First-principles data

Task: estimate the BEEF-vdW on rev-vdW-DF2 geometries result for an ordered monolayer of the phosphonic acid C6H7O3P (R-PO(OH)2 → RPO3H* + H*, R = phenyl, H* on a surface anion) on unpassivated (110) face of rutile-structured GeO2 (remark: not checked against measurements; sensitive to the slab's thickness; a small difference, which magnifies errors; at one density or more, a proton has passed between the heads, so the equation gives their average form).
Answer: incremental reaction energy per added molecule (2.80 → 3.74 nm⁻², negative if exothermic) -0.7 eV

Task: estimate the BEEF-vdW on rev-vdW-DF2 geometries result for an ordered monolayer of the thiol C11H24OS (R-SH → RS* + ½ H2, R = 11-hydroxyundecyl) on clean Ag(111) (remark: not checked against measurements; without the metal adatoms that real thiolates bind; a small difference, which magnifies errors).
Answer: incremental reaction energy per added molecule (3.97 → 4.63 nm⁻², negative if exothermic) -1.4 eV and incremental reaction energy per added molecule (4.63 → 5.56 nm⁻², negative if exothermic) -0.7 eV

Q: What does rev-vdW-DF2 give for an ordered monolayer of the phosphonic acid C6H2F5O3P (R-PO(OH)2 → RPO3H* + H*, R = pentafluorophenyl, H* on a surface anion) on adsorbate-free AlN(10-10) (remark: not checked against measurements; a small difference, which magnifies errors; at one density or more, protons moved, so the layer isn't quite the equation's product)?
A: The incremental reaction energy per added molecule (2.59 → 3.24 nm⁻², negative if exothermic) is -7.8 eV.

Q: What does r²SCAN+rVV10 on rev-vdW-DF2 geometries give for an ordered monolayer of the thiol C6H5F9S (R-SH → RS* + H*, R = 1H,1H,2H,2H-perfluorohexyl, H* on a surface anion) on adsorbate-free GaN(10-10) (remark: not checked against measurements; a small difference, which magnifies errors)?
A: The incremental reaction energy per added molecule (2.03 → 2.43 nm⁻², negative if exothermic) is -2.8 eV and the incremental reaction energy per added molecule (2.43 → 3.04 nm⁻², negative if exothermic) is -3.5 eV.

Q: What does rev-vdW-DF2 give for an ordered monolayer of the carboxylic acid C19H38O2 (R-COOH → RCOO* + ½ H2, R = octadecyl) on adsorbate-free RuAl(110) (remark: not checked against measurements; r2SCAN+rVV10's magnetism here may be an artefact; a small difference, which magnifies errors)?
A: The incremental reaction energy per added molecule (3.19 → 3.99 nm⁻², negative if exothermic) is -3.2 eV and the incremental reaction energy per added molecule (3.99 → 5.32 nm⁻², negative if exothermic) is -2.8 eV.